Task: estimate the MACE-MPA-0 (machine-learned potential) result for IrRhAl2 (space group P4/mmm, tetragonal) (remark: without LO-TO splitting).
Answer: highest phonon wavenumber at q = 0 (without LO–TO splitting) 387 1/cm

Task: estimate the DFT (PBE) result for CrNbTe4 (space group Cmmm).
Answer: computed electronic band gap 0.00 eV

Task: estimate the PET-OMat-S (machine-learned potential) result for TaPtSe4 (space group P2/m, monoclinic) (remark: doubtful: it includes the strain energy of another functional's geometry).
Answer: ΔH_f -0.46 eV atom⁻¹

Task: estimate the DFT (PBEsol) result for a sheet of MoReTe4 (+0.8% uniaxial strain along a shortest lattice vector).
Answer: unit-cell parameter a 3.375 Å, b 6.147 Å, average nearest-neighbor distance ⟨d_NN⟩ 2.677 Å, separation of the outermost nuclei along the surface normal 4.012 Å, d_min(Mo–first shell) 2.716 Å and largest Mo–ligand distance in the first coordination shell 2.950 Å

Q: What does PBE+U give for Sm2MnRhO6 (space group P21/c, monoclinic)?
A: The ΔH_f is -2.76 eV atom⁻¹.

Q: What does DFT (PBE) give for Mg5CdO6 (space group C2/m) (remark: doubtful)?
A: The directionally averaged hole effective mass (harmonic mean) is 2.982 mₑ.

Q: What does DFT (r2SCAN) give for chalcopyrite zinc germanium diarsenide?
A: The unit-cell parameter a is 5.674 Å, the lattice parameter c is 11.21 Å, the D_calc is 5.299 g/cm^3, the average nearest-neighbor distance ⟨d_NN⟩ is 2.445 Å, the d_min(Ge–first shell) is 2.444 Å and the largest Ge–ligand distance in the first coordination shell is 2.444 Å.
In the lab, ZnGeAs2 (I-42d) shows a = 5.67, c = 11.14 Å (chalcopyrite) and a density of 5.32 g/cm³ (chalcopyrite).

Task: estimate the PET-OMat-S (machine-learned potential) result for Ga5PAs4 (space group R3m).
Answer: lowest zone-centre optic mode frequency (negative when imaginary) 43.31 1/cm

Q: What does hybrid DFT (HSE06) give for TiSi2O6 (space group C222, orthorhombic) (P = 12 GPa)?
A: The computed electronic band gap is 6.19 eV.

Q: What does DFT (PBE) give for La5Ni6Ga11 (space group Cmmm)?
A: The average volume per atom is 18.6 A^3/atom.

Q: What does DFT (PBE) give for Al2GaP2As (space group P3m1, trigonal) (+1.5% equibiaxial strain in (10-10))?
A: The lattice parameter c is 9.813 Å, the D_calc is 3.248 g/cm^3, the average nearest-neighbor distance ⟨d_NN⟩ is 2.416 Å, the d_min(Ga–first shell) is 2.414 Å, the largest Ga–ligand distance in the first coordination shell is 2.464 Å and the ε_⊥ (normal to the (10-10) plane) is -0.885 %.

Task: estimate the PET-OMat-S (machine-learned potential) result for Co2Ni2Al3 (space group R-3m) (+2.4% biaxial strain in the (0001) plane).
Answer: average volume per atom 12.8 A^3/atom

Task: estimate the DFT (LDA) result for Ru3O8 (space group Cmmm).
Answer: density of states N(E) averaged over approximately E_F ± 0.4 eV 0.509 states/eV per atom

Task: estimate the SevenNet-l3i5 (machine-learned potential) result for SnZnSeTe (space group P3m1, trigonal) (remark: without LO-TO splitting).
Answer: highest phonon wavenumber at q = 0 (without LO–TO splitting) 192 1/cm

Q: What does DFT (PBEsol) give for α-Zr (space group P63/mmc) (+2.25% shear strain between [0001] and [1-100])?
A: The computed electronic band gap is 0.00 eV.
As measured, unstrained Zr (hexagonal, P63/mmc) has a band gap of 0 eV (a metal, no gap).

Q: What does MACE-MPA-0 (machine-learned potential) give for CeLaZn4 (space group Imm2)?
A: The ΔH_f is -0.32 eV atom⁻¹.

Task: estimate the SevenNet-l3i5 (machine-learned potential) result for InB4Sb5 (space group Cm).
Answer: θ_D from the mean sound velocity 292.9 K

Q: What does WC give for γ-TiH (space group P42/mmc) (+2.4% biaxial strain in the (001) plane, other dimensions held)?
A: The computed electronic band gap is 0.00 eV.

Task: estimate the DFT (PBE) result for NdNiIn4 (space group Cmcm, orthorhombic).
Answer: ΔH_f -0.37 eV atom⁻¹

Task: estimate the hybrid DFT (HSE06) result for InBNP (space group R3m, rhombohedral).
Answer: computed electronic band gap 0.89 eV

Task: estimate the rSCAN result for Ba3WS6 (space group Fm-3m, cubic) (remark: doubtful: it includes the strain energy of another functional's geometry).
Answer: ΔH_f -1.47 eV atom⁻¹

Task: estimate the AM05 result for Nb3MoS5Se3 (space group Pm, monoclinic) (remark: doubtful).
Answer: density of states N(E) averaged over approximately E_F ± 0.4 eV 0.611 states/eV per atom

Q: What does SevenNet-0 (machine-learned potential) give for InAlO3 (space group R3c, rhombohedral) (under biaxial strain of +1% in the (10-10) plane, other dimensions fixed)?
A: The ΔE vs. the undeformed cell is 2.280 meV atom⁻¹ and the average in-plane normal stress (+ tensile, − compressive) is 3.402 GPa.

Q: What does PBE+U give for Li4Cu2Mn3F18 (space group C2)?
A: The average volume per atom is 11.7 A^3/atom.